With LAK ΔSCF on r2SCAN geometries, we obtain for a metal with a share of the trapped electrons at interstitial H (charge -1; with two electrons trapped on metals) in In-Ga-Zn oxide (amorphous, 3:1:1 metal atomic ratio) (remark: not checked against measurements; a learned potential made the glass; most sites may ionize in a larger cell; some sites aren't minima in HSE06; some sites include a lasting rearrangement of the glass; most sites are probably less stable than at charge +1) a 1σ of the Zn 2p CLS (N = 8 sites with Zn as that atom) of 0.22 eV.